Simulation summary

distorted-rutile niobium dioxide (I4₁/a, #88), Se substituting for O, Wyckoff position 16f, coordinated by 3 Nb at 2.04 Å on average | DD-RSH-CAM (remark: this charge state isn't settled) | distance from the Se atom to its nearest neighbour, Nb (charge +2) 2.41 Å | displacement of the Se atom from the lattice site (charge +2) 0.12 Å | distance from the Se atom to its nearest neighbour, Nb (charge 0) 2.41 Å | displacement of the Se atom from the lattice site (charge 0) 0.12 Å